Simulation summary

When the adsorbed product of the step AlMe2(OiPr) → AlMe(OiPr)* + Me* on β-Si3N4 (0001) surface without adsorbates (coverage 0.67 per nm²) is calculated with r2SCAN on r2SCAN+rVV10 geometries (remark: the surface is metastable, as it has a lower form; the product may have lower forms), the vacuum-level shift upon adsorption (vs. the adsorbate-free surface) is -0.69 eV.